Ca2PtAu5Al4 (space group Cmmm) | r2SCAN+D3(BJ)-ATM (remark: doubtful) | average DOS within approximately ±0.4 eV of the Fermi level: 0.396 states/eV per atom
monoclinic SrBaC2O6 (space group Pm) | DFT-r2SCAN (remark: doubtful) | directionally averaged hole effective mass (harmonic mean): 2.410 m_0